DFT results

[r2SCAN+rVV10] TlScTe2 (P63/mmc): formation energy = -1.06 eV per atom
[r2SCAN] trigonal V2Re2NiBe7 (P-3m1): density = 8.37 g/cm³, cohesive energy = 5.03 eV/atom, states at Fermi level = 0.49 per eV per atom